Simulation summary

Task: estimate the r²SCAN+rVV10 result for initially clean Cu(110) after adsorption of 8.4 F atoms per nm² (0.72 nm² surface cell) (remark: from a provisional projection).
Answer: mean F-Cu ICOHP (added F bonded to 2 Cu) -1.76 eV and mean F-Cu bond order ICOBI (added F bonded to 2 Cu) 0.19